Simulation summary

* Ag3CuAl2, (110) thin film, thickness ≈ 9 Å, indices referred to the ordered cell, Ir substituted for the outermost Ag: DFT-HSE06 computed electronic band gap 0.00 eV